formula; symmetry; case; theory; result; experiment
2H-SiC; P63mc; (11-20) surface, 7.7 Å film, hydrogen-capped; PBE0@PBE; calculated minimum vertical band gap 4.735 eV; bulk SiC (3C, F-43m): smallest direct gap = 6.0 eV (298 K)
orthorhombic C1 N1 Nb1 Ta1; Imm2; -; PET-MAD-S 1.6 (machine-learned potential); "arithmetic mean of the Voigt and Reuss shear moduli 157.1 GPa; Hill-averaged Young's modulus 392.1 GPa; isotropic Poisson ratio (VRH) 0.247; longitudinal sound speed in the polycrystalline material 6.494 km/s; shear sound speed (polycrystalline) 3.761 km/s; θD from the mean sound velocity 555.4 K"; -